r2SCAN+rVV10 predicts that GaCa3Sb3 in Pnma has a mean energy of the filled antimony 5p states measured from the Fermi level of -2.18 eV.
r²SCAN predicts that Na4Mn3PaSe8 in R-3m has a mean energy of the filled selenium 4p states measured from the Fermi level of -2.58 eV.